Formula & Symmetry & Case & Method & Remark & Result & expt. \\
\hline
rock-salt GaN & Fm-3m & (110) surface, 10.5 Å film & HSE06 & - & computed band-gap energy 0.83 eV & bulk GaN (hexagonal): band gap 3.4 eV (298 K, direct, approximate) \\
Ca3Ag2Zn & P4/mmm & (101) surface, 13.8 Å film & r2SCAN+SOC & - & electron work function 3.11 eV & - \\
orthorhombic ordered In$_{0.25}$Ga$_{0.25}$Al$_{0.5}$P & Amm2 & - & DD-r2SCANH & - & computed largest energy gap near the Fermi level 2.323 eV; computed energy separation between the highest filled and lowest empty states 2.323 eV & - \\
V2Mo13 & P-1 & - & HSE06 & doubtful: it includes the strain energy of another functional's geometry & formation enthalpy -0.07 eV atom⁻¹ & - \\